{"formula": "BaAu2Ga2", "sg": "I4/mmm", "xc": "PET-OMat-S (machine-learned potential)", "polycrystalline shear modulus in the Voigt-Reuss-Hill approximation [GPa]": 15.92, "VRH Young's modulus [GPa]": 43.61, "elastic constant C11 [GPa]": 85.85, "elastic constant C12 [GPa]": 44.47, "elastic constant C13 [GPa]": 42.75, "elastic constant C33 [GPa]": 73.00}